Computed values

Calculations on In3As2Sb (#157) with DFT-PBEsol yield a formation enthalpy of -0.13 eV per atom. With hybrid DFT (HSE06), we obtain for Ca3CdNb2O9 (P-3m1) (remark: doubtful: it includes the strain energy of another functional's geometry) a formation enthalpy of -2.62 eV per atom. With SevenNet-l3i5 (machine-learned potential), we obtain for RbKNaAs (P63mc) a formation enthalpy of -0.37 eV per atom. With hybrid DFT (HSE06), we obtain for RaCd2P2 (#164) (remark: doubtful: it includes the strain energy of another functional's geometry) a formation enthalpy of -0.62 eV per atom. With r2SCAN+SOC, we obtain for LaLu5IrTe2 (#38) a formation enthalpy of -0.85 eV per atom. With WC, we obtain for Li3Ge (#225) a formation enthalpy of -0.33 eV per atom. Calculations on HgAg4As2 (R-3m) with LAK (remark: doubtful: it includes the strain energy of another functional's geometry) yield a formation enthalpy of 0.29 eV per atom. Calculations on TaHfC2 (#12) with DFT (r2SCAN) yield a formation enthalpy of -0.98 eV per atom. With DFT-PBEsol, we obtain for La3Ni2Ge2 (#71) a formation enthalpy of -0.65 eV per atom. With WC, we obtain for LiAg2BiCl6 (#146) a formation enthalpy of -1.10 eV per atom. With r2SCAN+D3(BJ), we obtain for NbZr3Se5Te3 (#156) a formation enthalpy of -1.11 eV per atom. Calculations on C4HAs5 (P21/c) with rVV10 yield a formation enthalpy of 0.43 eV per atom. With BEEF-vdW, we obtain for MnCo2Ga3 (#123) (remark: doubtful: it includes the strain energy of another functional's geometry) a formation enthalpy of -0.19 eV per atom. With MACE-MPA-0 (machine-learned potential), we obtain for MnAl6Ge2 (P-62m) a formation enthalpy of -0.06 eV per atom. With LAK, we obtain for Sc5AgAu4 (#123) (remark: doubtful: it includes the strain energy of another functional's geometry) a formation enthalpy of -0.64 eV per atom. Calculations on YCuPb (#194) with DFT-PBEsol yield a formation enthalpy of -0.40 eV per atom.